DFT results

Formula; Case; Theory; Remark; Activation energy from the adsorbed reactant [eV]; ETS relative to the gas-phase reactant [eV]; ETS(covered) − ETS(clean), both relative to the gas phase [eV]
reaction Rh(EtCp)(CO)2* → Rh(EtCp)(CO)* + CO* on Rh(111) precovered with 10.2 O per nm²; slab area 1.57 × 10⁻¹⁴ cm² per cell; rev-vdW-DF2; this method missed its lab check on clean surfaces' barriers; 0.25; -2.18; 1.16